{"compound": "orthorhombic Hf0.5Zr0.5O2(100) on amorphous SiO2", "system": "Hf atom (bonded to 7 O at 1.98 to 2.68 Å and 1 H at 2.04 Å; bonded to the added H; 0.8 Å into the orthorhombic Hf0.5Zr0.5O2 from the interface) at an O vacancy with added H (charge +1; 0.8 Å into the orthorhombic Hf0.5Zr0.5O2 from the interface) in a stack", "method": "HSE06 ΔSCF", "remark": "atoms' shifts narrowly missed their lab check; one small model of the interface; the alloy is an ordered stand-in; the frozen core made Hf's shifts 21% too large in test molecules", "core-level Hf 4f binding-energy shift (relative to the mean line inside the orthorhombic Hf0.5Zr0.5O2 without the defect) [eV]": 0.71}